Simulation summary

vdW-DF-cx predicts that TlAsO2 [Cc] has a magnetic moment of 0.00 μB per atom.